1. AgIn5Se8 [P-42m]: r2SCAN meta-GGA shear modulus (VRH average) 14.55 GPa, aggregate Young's modulus Y (VRH) 37.49 GPa, C11 44.77 GPa, C12 30.71 GPa, C13 20.95 GPa, C33 36.55 GPa
2. Be2SnSiSb2As2 [P1]: PET-MAD-S 1.6 (machine-learned potential) shear modulus (VRH average) 41.24 GPa, aggregate Young's modulus Y (VRH) 101.4 GPa, Γ-point frequency of the computational cell's topmost phonon branch 532.8 cm⁻¹, ΔE_mix vs. I-4 Be2SnSiAs4 and I-4 Be2SnSiSb4 20.38 meV per atom, ν_VRH 0.229, longitudinal sound speed in the polycrystalline material 4.852 km/s
3. Li3Ta2NbCo3Al3 [Imm2]: HSE06 hybrid DFT shear modulus (VRH average) 113.9 GPa, aggregate Young's modulus Y (VRH) 278.6 GPa, ΔE_mix vs. F-43m LiTaCoAl and F-43m LiNbCoAl -0.285 meV per atom, ν_VRH 0.223, longitudinal sound speed in the polycrystalline material 6.329 km/s, speed of sound (shear waves, polycrystal) 3.777 km/s
4. CaY2Au2CuIn3 [Amm2]: PET-OMat-S (machine-learned potential) shear modulus (VRH average) 36.23 GPa, aggregate Young's modulus Y (VRH) 92.54 GPa, ν_VRH 0.277, longitudinal sound speed in the polycrystalline material 3.763 km/s, speed of sound (shear waves, polycrystal) 2.089 km/s, elastic Debye temperature θD 244.8 K
5. Mg2Zn3SSe4 [R3m]: PET-OMat-S (machine-learned potential) shear modulus (VRH average) 21.76 GPa, aggregate Young's modulus Y (VRH) 57.30 GPa, C11 86.14 GPa, C12 36.17 GPa, C13 31.16 GPa, C33 99.20 GPa
6. SrCuBi [Cmcm]: DFT (PBEsol) shear modulus (VRH average) 30.07 GPa, aggregate Young's modulus Y (VRH) 74.18 GPa, ν_VRH 0.234, longitudinal sound speed in the polycrystalline material 3.405 km/s, speed of sound (shear waves, polycrystal) 2.008 km/s, elastic Debye temperature θD 221.5 K
7. VCo2Si3 [R3m]: PET-OMat-S (machine-learned potential) shear modulus (VRH average) 74.25 GPa, aggregate Young's modulus Y (VRH) 194.3 GPa, C11 262.4 GPa, C12 119.7 GPa, C13 122.8 GPa, C33 263.5 GPa
8. La3YSi4 [Amm2]: MACE-MPA-0 (machine-learned potential) shear modulus (VRH average) 43.71 GPa, aggregate Young's modulus Y (VRH) 106.9 GPa, Γ-point frequency of the computational cell's topmost phonon branch 301.7 cm⁻¹, ΔE_mix vs. Cmcm LaSi and Cmcm YSi 18.00 meV per atom, ν_VRH 0.223, longitudinal sound speed in the polycrystalline material 4.860 km/s
9. Hf4Ni2AsP [P-1]: MACE-MPA-0 (machine-learned potential) shear modulus (VRH average) 72.90 GPa, aggregate Young's modulus Y (VRH) 188.3 GPa, Γ-point frequency of the computational cell's topmost phonon branch 303.8 cm⁻¹, ΔE_mix vs. P21/m Hf2NiP and P21/m Hf2NiAs 2.078 meV per atom, ν_VRH 0.291, longitudinal sound speed in the polycrystalline material 4.601 km/s
10. Sr2Mn4SiGe3 [Amm2]: SevenNet-l3i5 (machine-learned potential) (remark: doubtful: it relaxed to a cell whose proportions differ from the given one's by over 8%) shear modulus (VRH average) 35.11 GPa, aggregate Young's modulus Y (VRH) 86.97 GPa, Γ-point frequency of the computational cell's topmost phonon branch 309.8 cm⁻¹, ΔE_mix vs. I4/mmm SrMn2Ge2 and I4/mmm SrMn2Si2 -3.506 meV per atom, ν_VRH 0.238, longitudinal sound speed in the polycrystalline material 4.266 km/s
11. Y3Cu3Al2In [Amm2]: PET-OMat-S (machine-learned potential) shear modulus (VRH average) 43.29 GPa, aggregate Young's modulus Y (VRH) 109.6 GPa, Γ-point frequency of the computational cell's topmost phonon branch 253.6 cm⁻¹, ΔE_mix vs. P-62m YCuIn and P-62m YCuAl 3.551 meV per atom, ν_VRH 0.265, longitudinal sound speed in the polycrystalline material 4.822 km/s
12. V5CrPd2 [P-4m2]: SevenNet-l3i5 (machine-learned potential) shear modulus (VRH average) 36.67 GPa, aggregate Young's modulus Y (VRH) 103.5 GPa, Γ-point frequency of the computational cell's topmost phonon branch 251.3 cm⁻¹, ΔE_mix vs. Pm-3n Cr3Pd and Pm-3n V3Pd -25.73 meV per atom, ν_VRH 0.411, longitudinal sound speed in the polycrystalline material 5.564 km/s
13. Ga2Te4S [C2/m]: rev-vdW-DF2 shear modulus (VRH average) 14.49 GPa, aggregate Young's modulus Y (VRH) 35.75 GPa, Γ-point frequency of the computational cell's topmost phonon branch 242.6 cm⁻¹, ν_VRH 0.234
14. CsTlCl2 [R3m]: PET-OMat-S (machine-learned potential) shear modulus (VRH average) 6.07 GPa, aggregate Young's modulus Y (VRH) 16.08 GPa, C11 21.80 GPa, C12 12.56 GPa, C13 10.71 GPa, C33 26.43 GPa
15. K3YCl6 [R-3]: DFT (PBEsol) shear modulus (VRH average) 6.34 GPa, aggregate Young's modulus Y (VRH) 16.85 GPa, C11 28.21 GPa, C12 15.14 GPa, C13 11.08 GPa, C33 19.74 GPa
16. Zn4Si3GeO12 [R3]: rigid-ion Morse (force field) shear modulus (VRH average) 92.53 GPa, aggregate Young's modulus Y (VRH) 243.6 GPa, Γ-point frequency of the computational cell's topmost phonon branch 924.1 cm⁻¹, ΔE_mix vs. R3c ZnGeO3 and R3c ZnSiO3 4.873 meV per atom, ν_VRH 0.316, longitudinal sound speed in the polycrystalline material 7.809 km/s
17. PdNi2InSb [P3m1]: PET-OMat-S (machine-learned potential) shear modulus (VRH average) 41.87 GPa, aggregate Young's modulus Y (VRH) 112.4 GPa, C11 180.7 GPa, C12 116.6 GPa, C13 73.24 GPa, C33 187.9 GPa
18. Cd4ZnHgSe5Te [Cm]: Stillinger-Weber (force field) shear modulus (VRH average) 27.49 GPa, aggregate Young's modulus Y (VRH) 70.53 GPa, Γ-point frequency of the computational cell's topmost phonon branch 298.4 cm⁻¹, ΔE_mix vs. Cm Cd4Zn2Se5Te and Cm Cd4Hg2Se5Te 3.737 meV per atom, ν_VRH 0.283, longitudinal sound speed in the polycrystalline material 3.838 km/s
19. Ca2MgCo2 [C2/m]: MACE-MPA-0 (machine-learned potential) (remark: doubtful: it relaxed to a cell whose proportions differ from the given one's by over 8%) shear modulus (VRH average) 19.10 GPa, aggregate Young's modulus Y (VRH) 48.18 GPa, ν_VRH 0.261, longitudinal sound speed in the polycrystalline material 4.166 km/s, speed of sound (shear waves, polycrystal) 2.369 km/s, elastic Debye temperature θD 281.1 K
20. AlPtNi12Cu2 [I4/mmm]: EAM (force field) shear modulus (VRH average) 71.47 GPa, aggregate Young's modulus Y (VRH) 187.7 GPa, Γ-point frequency of the computational cell's topmost phonon branch 355.3 cm⁻¹, ΔE_mix vs. P4/mmm PtNi6Cu and P4/mmm AlNi6Cu 4.869 meV per atom, ν_VRH 0.313, longitudinal sound speed in the polycrystalline material 5.223 km/s
21. ZrV4Ru5 [P4/mmm]: MACE-MPA-0 (machine-learned potential) shear modulus (VRH average) 69.17 GPa, aggregate Young's modulus Y (VRH) 186.8 GPa, C11 287.2 GPa, C12 154.5 GPa, C13 167.8 GPa, C33 315.7 GPa
22. Y3ScC2Se2 [P3m1]: PET-MAD-S 1.6 (machine-learned potential) shear modulus (VRH average) 72.47 GPa, aggregate Young's modulus Y (VRH) 173.8 GPa, C11 185.0 GPa, C12 46.96 GPa, C13 47.41 GPa, C33 214.6 GPa
23. Ti2TaNi2Al5 [P4/mbm]: PET-OMat-S (machine-learned potential) shear modulus (VRH average) 70.29 GPa, aggregate Young's modulus Y (VRH) 179.5 GPa, C11 209.9 GPa, C12 90.45 GPa, C13 99.43 GPa, C33 209.5 GPa
24. Ba2LaO3 [Immm]: SevenNet-0 (machine-learned potential) shear modulus (VRH average) 25.89 GPa, aggregate Young's modulus Y (VRH) 68.41 GPa, ν_VRH 0.321, longitudinal sound speed in the polycrystalline material 3.972 km/s, speed of sound (shear waves, polycrystal) 2.038 km/s, elastic Debye temperature θD 248.3 K
25. Ni3CoPt2 [Pm]: EAM (force field) shear modulus (VRH average) 56.98 GPa, aggregate Young's modulus Y (VRH) 156.1 GPa, Γ-point frequency of the computational cell's topmost phonon branch 280.4 cm⁻¹, ΔE_mix vs. P2/m NiPt and P2/m NiCo -33.42 meV per atom, ν_VRH 0.370, longitudinal sound speed in the polycrystalline material 4.360 km/s
26. Hf2ZnN [R-3m]: MACE-MPA-0 (machine-learned potential) shear modulus (VRH average) 76.23 GPa, aggregate Young's modulus Y (VRH) 197.4 GPa, C11 272.3 GPa, C12 100.3 GPa, C13 115.3 GPa, C33 239.7 GPa
27. Na2Li4W3O12 [P-1]: DFT (PBEsol) shear modulus (VRH average) 10.55 GPa, aggregate Young's modulus Y (VRH) 28.75 GPa, Γ-point frequency of the computational cell's topmost phonon branch 942.6 cm⁻¹, ΔE_mix vs. R-3 Li2WO4 and R-3 Na2WO4 10.75 meV per atom, ν_VRH 0.363, longitudinal sound speed in the polycrystalline material 3.384 km/s
28. Sr2SiF8 [C2/m]: PET-MAD-S 1.6 (machine-learned potential) shear modulus (VRH average) 25.03 GPa, aggregate Young's modulus Y (VRH) 66.63 GPa, ν_VRH 0.331, longitudinal sound speed in the polycrystalline material 5.109 km/s, speed of sound (shear waves, polycrystal) 2.568 km/s, elastic Debye temperature θD 354.6 K
29. Ga2AlAsTe3 [Cm]: MACE-MPA-0 (machine-learned potential) shear modulus (VRH average) 19.62 GPa, aggregate Young's modulus Y (VRH) 49.78 GPa, ν_VRH 0.268, longitudinal sound speed in the polycrystalline material 3.528 km/s, speed of sound (shear waves, polycrystal) 1.986 km/s, elastic Debye temperature θD 212.3 K
30. Ti5Ni3 [Im-3m]: MACE-MPA-0 (machine-learned potential) shear modulus (VRH average) 38.23 GPa, aggregate Young's modulus Y (VRH) 104.7 GPa, C11 176.7 GPa, C12 112.5 GPa, C44 42.98 GPa, ν_VRH 0.370
31. Hf2Ni4ZnAl [P-3m1]: PET-OMat-S (machine-learned potential) shear modulus (VRH average) 61.36 GPa, aggregate Young's modulus Y (VRH) 162.6 GPa, C11 243.4 GPa, C12 122.1 GPa, C13 104.3 GPa, C33 242.2 GPa
32. La2YP2 [P4/mbm]: PET-OMAD-S (machine-learned potential) shear modulus (VRH average) 35.14 GPa, aggregate Young's modulus Y (VRH) 90.68 GPa, C11 115.1 GPa, C12 54.86 GPa, C13 49.38 GPa, C33 111.7 GPa